YSi2TaO8 (I-4m2), neutral O vacancy (site 1 of 2), 36-atom cell; r2SCAN; mean outward relaxation of the nearest neighbours around the defect -0.213 Å; largest displacement of a host atom 0.230 Å